Computed values

crystal & space group & case & theory & result \\
\hline
SbOF & Pbca & - & TASK & calculated energy difference ΔE_g between the smallest direct and fundamental band gaps in TASK 0.00 eV \\
Sc4SnN3 & P63/mmc & - & the Boltzmann equation for a metal (r2SCAN, scaled by Ziman's formula, with PBEsol's spin-orbit correction) & Ziman resistivity ρ_e-ph at T = 77 K (r²SCAN plus SOC correction, if any) 1.56 micro-ohm cm \\
CdBe4Te5 & I-4 & temperature: 900, bands: hse06, carriers: electrons, doping: 19 & derived from AMSET without the carriers' screening of phonons (r2SCAN's bands fitted to HSE06's, with spin-orbit coupling), and from the phonons' Boltzmann equation (r2SCAN+rVV10) & figure of merit zT at 900 K and optimal electron doping, with κ_l scaled from its 300 K value 0.536 \\
Mg2HgF6 & P42/mnm & - & r2SCAN & total (electronic + ionic) dielectric constant 6.9 \\
Ruddlesden-Popper Ba2ZrO4 & I4/mmm & - & r2SCAN & K_0 117 GPa \\
spinel CoFe2O4 & Fd-3m & temperature: 300 & r2SCAN+U & four-phonon scattering fraction for heat-carrying modes at 300 K from the Boltzmann transport equation with r2SCAN+U 4.7 %; phonon mean free path at 50% cumulative lattice thermal conductivity at 300 K (BTE, r2SCAN+U) 165.8 nm \\
(114) Ca4SnS5 surface & I4/mmm & - & r2SCAN & surface formation energy 0.51 J m-2 \\
CaPrCrO4 & Cmc21 & - & r2SCAN+U & E_f -3.14 eV/atom \\
TbSnTe & P4/nmm & - & Meep, on r2SCAN & wire-grid polarisation extinction ratio for 193 nm light 16.8 dB; WGP transmittance at 193 nm 30 % \\
Ca4Ni2RuC5 & C2 & - & a learned potential, harmonic, on a structure that the potential relaxed and DFT didn't & frequency of the softest zone-centre optic mode with a machine-learning interatomic potential (negative when imaginary) 95 cm⁻¹; MLIP highest zone-center phonon frequency without the non-analytical correction 1691 cm⁻¹; phonon ω_min over cell-doubling q (ML potential, < 0 if imaginary) 42 cm⁻¹; MLIP minimum phonon frequency ω_min (negative if imaginary, otherwise 0) -24 cm⁻¹; upper limit of the phonon spectrum predicted by an ML potential 1693 cm⁻¹ \\
Cu2ZnSiTe3S & Cm & - & r2SCANh & V/N 24.1 Å3/atom \\
(001) Li6Sr5 surface & Cmmm & - & r2SCAN & surface formation energy 0.42 J m-2 \\